bayerite Al(OH)3 [P21/c]; r²SCAN+rVV10; energy of formation -1.91 eV/atom; vs experiment: Al(OH)3 (phase not stated): formation enthalpy -304.9 kcal/mol (291 K, precipitated)